Computed values

Compound	System	Functional	Remark	Activation energy of diffusion [eV]
excess fluorine atom in a-Ti35Al15N50	in one cell, at the highest saddle of the easiest endless path, with nearby atoms Ti 2.00, Al 2.27, N 2.28 Å away, without zero-point energy	RPBE on rescaled r2SCAN geometries	not checked against measurements; a most stable site has a host atom moved to another place, and a lower one may have been missed; for H in metallic glasses such barriers are mostly above the measured ones; a learned potential made the glass	2.35
excess oxygen atom in a-Ta4N	averaged over cells, excluding ZPE	PBEsol on rescaled r2SCAN geometries	not checked against measurements; a most stable site has a host atom moved to another place, and a lower one may have been missed; for H in metallic glasses such barriers are mostly above the measured ones; a learned potential made the glass	1.93
excess oxygen atom in a-Ta2N	averaged over cells, excluding ZPE	r²SCAN	not checked against measurements; the glass itself settled at a site, which makes this unsure; a most stable site has a host atom moved to another place, and a lower one may have been missed; for H in metallic glasses such barriers are mostly above the measured ones; a learned potential made the glass	2.10
excess chlorine atom in a-Ta2N	averaged over cells, excluding ZPE	r²SCAN	not checked against measurements; the glass itself settled at a site, which makes this unsure; a saddle's energy may be too low, if the glass itself settled; a most stable site has a host atom moved to another place, and a lower one may have been missed; an unconverged hop may be higher; a cell of the glass isn't fully settled; for H in metallic glasses such barriers are mostly above the measured ones; a learned potential made the glass	3.77
excess oxygen atom in a-Ti35Al15N50	averaged over cells, excluding ZPE	PBEsol on rescaled r2SCAN geometries	not checked against measurements; the glass itself settled at a saddle, which makes this unsure; a most stable site has a host atom moved to another place, and a lower one may have been missed; leaves out a cell with no converged saddle; for H in metallic glasses such barriers are mostly above the measured ones; a learned potential made the glass	3.30
an extra F atom in amorphous W2N	mean over cells, without zero-point energy	RPBE on rescaled r2SCAN geometries	not checked against measurements; the glass itself settled at a site, which makes this unsure; a most stable site has a host atom moved to another place, and a lower one may have been missed; a cell of the glass isn't fully settled; leaves out a cell with no converged saddle; for H in metallic glasses such barriers are mostly above the measured ones; a learned potential made the glass	2.64
excess oxygen atom in a-TaC	single-cell value without ZPE, topmost saddle of the optimal percolation path, neighbors Ta (1.95 Å), Ta (1.96 Å), Ta (1.99 Å)	PBEsol on rescaled r2SCAN geometries	not checked against measurements; the glass itself settled at a site, which makes this unsure; a most stable site has a host atom moved to another place, and a lower one may have been missed; for H in metallic glasses such barriers are mostly above the measured ones; a learned potential made the glass	3.35
an extra F atom in amorphous Ti35Si22N43	mean over cells, without zero-point energy	PBEsol on rescaled r2SCAN geometries	not checked against measurements; the glass itself settled at a site, which makes this unsure; for H in metallic glasses such barriers are mostly above the measured ones; a learned potential made the glass	2.45